amorphous InGaZnO4 (cooled at 3 K/ps), Ga atom (bonded to 4 O; 2.97 Å from the defect) at an O vacancy (charge 0; the missing O was bonded to 2 In and 1 Zn; nearest metals In at 1.8 Å, In at 1.9 Å, Zn at 2.0 Å, Ga at 3.0 Å and Zn at 3.4 Å) / r2SCAN (remark: such values missed their lab check; a learned potential made the glass) / NQCC C_Q for Ga-71: -17.2 MHz / asymmetry parameter η of the electric field gradient tensor: 0.88